HSE06 gives the (101̄0) surface of Au₆SrSi (R3̄m, no. 166) (7.7 Å slab) (remark: doubtful: it includes the strain energy of another functional's geometry) a specific surface energy of 0.49 J m-2.